DFT results

orthorhombic TiGe2O6 [No. 21]
functional: rigid-ion Morse (force field)
remark: doubtful: the cell and its end members may not have kept one structure
alloy formation enthalpy from the P6222 parent compounds TiO2 and GeO2: 0.886 meV/atom